Simulation summary

At the r²SCAN level, PbTiF₆ (#225) (+3% axial strain in the [001] direction) shows a cell volume per atom of 20.7 Å^3/atom.
According to rigid-ion Morse (force field), ZrTiGe₂O₈ (#71) has a minimum optical phonon frequency ω_min at the Γ point (imaginary modes negative) of 165.1 cm-1.
At the MACE-MPA-0 (machine-learned potential) level, Zn4SiGeO8 (F-43m) shows a bulk modulus B of 169 GPa.
According to HSE06+D3, CdAt₂ (#166) (at a pressure of 1 GPa) has a minimum optical phonon frequency ω_min at the Γ point (imaginary modes negative) of 39.39 cm-1.